r2SCAN+rVV10 run on ZrSnO4 in P21/c (remark: doubtful: the cell and its end members may not have kept one structure) finished: energy of mixing from SnO2 and ZrO2 in the Pa-3 structure = 57.36 meV/atom